DFT results

DFT (r2SCAN) gives an O atom (bonded to 1 Ga and 2 Zn; 3.54 Å from the defect) at an O vacancy holding one H (charge -1; as H on metal; the missing O was bonded to 1 In, 2 Ga and 1 Zn; nearest metals Ga at 1.8 Å, In at 2.5 Å, Ga at 2.5 Å, Zn at 2.7 Å and Zn at 2.9 Å) in low-density non-crystalline InGaZnO4 (mass density 5.53 g/cm³) (remark: not checked against measurements; a learned potential made the glass; it may ionize in a larger cell; metals trap two of the electrons, and in HSE06 such forms are almost never as stable as charge +1; includes a lasting rearrangement of the glass; without the cell's charged background, about 0.2 eV higher per unit of positive charge; with the core hole its sign may differ) an initial-state O 1s binding-energy shift (relative to its element's mean in the defect-free film) of -0.67 eV and an initial-state O 1s binding-energy shift (relative to the same atom without the defect) of -0.49 eV.